Simulation summary

Formula	Symmetry	System	Method	Remark	Energy relative to the P4mm phase [meV atom⁻¹]
WTeO6	P2_1/c	-	PET-OMAD-S (machine-learned potential)	-	-72.44
L10 NiFe	P4/mmm	relaxed from P4/mmm	MACE-MPA-0 (machine-learned potential)	-	-17.34
BaTiO3	Amm2	-	r2SCAN	doubtful: it includes the strain energy of another functional's geometry	-0.80
SrTiO3	R3m	-	rigid-ion Morse (force field)	-	0.00
cubic PbTiO3	Pm-3m	started as Pmmm	PBEsol	-	15.94
KNbO3	Amm2	starting from the Amm2 structure	MACE-MPA-0+D3(BJ) (machine-learned potential)	-	-1.18
AgBiO2	R-3m	-	PBEsol	-	-140.5
CuSbSe2	Immm	-	rev-vdW-DF2	doubtful: it includes the strain energy of another functional's geometry	86.14
ordered InAs0.5Sb0.5	P4mm	initial symmetry Pmm2	PBE	-	0.00
2H-CuInO2	-	-	PBE	-	-430.5
Ba2SnTiO6	Fm-3m	-	rSCAN	-	-0.70
Pb2SnTiO6	P4mm	initial space group Cm	PBEsol	-	0.00
cubic perovskite CaTiO3	-	-	r2SCAN	-	11.07